Simulation summary

TASK gives an In vacancy near the interface of HfO2 on In-terminated InAs(001) (6.7 Å into the InAs from interface 2, the lower cation-terminated (001) face of InAs against HfO2, at a site bonded to 4 As) (remark: one site in one model; a metastable level in HSE06; the same calculation in HSE06 missed its lab check) an E_t − E_v (-2/-3), InAs of 0.52 eV.